Calculated properties

Q: What does PBE0-D3(BJ)/SMD//B3LYP-D4 with 12 explicit outer waters give for the complex formation equilibrium [Bi(H2O)8]³⁺ + C2O4²⁻ ⇄ [Bi(C2O4)(H2O)6]⁺ + 2 H2O in aqueous medium (ligand, in any protonation state: oxalate) (remark: the same calculation in ωB97M-V/SMD missed its lab check; the method's mean absolute error on like measurements is 2.2 log units)?
A: The log10 of the stability constant at 25 °C is 13.6.

Task: estimate the LC-ωPBE-D3(BJ)/SMD//B3LYP-D4 with no outer waters result for the anation of [Au(H2O)4]³⁺ by C2H2N3⁻ in aqueous medium to yield [Au(C2H3N3)(OH)(H2O)2]²⁺ and H2O (ligand, in any protonation state: 1,2,4-triazole) (remark: the same calculation in ωB97M-V/SMD missed its lab check; the method's mean absolute error on like measurements is 8.8 log units).
Answer: log10 of the stability constant at 25 °C 48.8

Q: What does LC-ωPBE-D3(BJ)/SMD//B3LYP-D4 with no outer waters give for the conversion of aqueous [Bi(H2O2)(OH)(H2O)4]²⁺ to [Bi(HO2)2(H2O)4]⁺ by uptake of HO2⁻ and loss of H2O (ligand, in any protonation state: peroxide) (remark: the same calculation in ωB97M-V/SMD missed its lab check; the method's mean absolute error on like measurements is 8.8 log units)?
A: The log10 of the stability constant at 25 °C is 16.6.

Q: What does LC-ωPBE-D3(BJ)/SMD//B3LYP-D4 with no outer waters give for the aqueous equilibrium [Ce(H2O)8]³⁺ + Br⁻ ⇌ [CeBr(H2O)8]²⁺ (remark: the same calculation in ωB97M-V/SMD missed its lab check; the method's mean absolute error on like measurements is 8.8 log units)?
A: The log10 of the stability constant at 25 °C is 2.4.

Task: estimate the ωB97M-V/SMD//B3LYP-D4 with 12 explicit outer waters plus a DLPNO-CCSD(T) correction found without them result for the aqueous ligand substitution [InCl3(H2O)3] + Cl⁻ → [InCl4(H2O)2]⁻ + H2O (remark: the same calculation in ωB97M-V/SMD missed its lab check; the method's mean absolute error on like measurements is 2.3 log units).
Answer: log10 of the stability constant at 25 °C 2.4

Q: What does r2SCAN-D4/SMD//B3LYP-D4 with no outer waters give for the complex formation step C3H4N2 + [Ru(C3H4N2)(H2O)5]³⁺ ⇌ [Ru(C3H4N2)2(H2O)4]³⁺ + H2O in aqueous medium (ligand, in any protonation state: imidazole) (remark: the same calculation in ωB97M-V/SMD missed its lab check; the method's mean absolute error on like measurements is 8.8 log units)?
A: The log10 of the stability constant at 25 °C is 11.9.

Q: What does DLPNO-CCSD(T)/CBS//B3LYP-D4 plus ωB97M-V/SMD solvation with no outer waters give for the aqueous equilibrium [Ga(H2O)6]³⁺ + CH3S⁻ ⇌ [Ga(CH3S)(H2O)5]²⁺ + H2O (ligand, in any protonation state: methanethiolate) (remark: the same calculation in ωB97M-V/SMD missed its lab check; the method's mean absolute error on like measurements is 9.5 log units)?
A: The log10 of the stability constant at 25 °C is 23.4.

Task: estimate the LC-ωPBE-D3(BJ)/SMD//B3LYP-D4 with no outer waters result for [Cu(H2O)4]⁺(aq) + SO3²⁻(aq) ⇌ [Cu(SO3)(H2O)]⁻(aq) + 3 H2O (ligand, in any protonation state: sulfite) (remark: the same calculation in ωB97M-V/SMD missed its lab check; the method's mean absolute error on like measurements is 8.8 log units).
Answer: log10 of the stability constant at 25 °C 17.0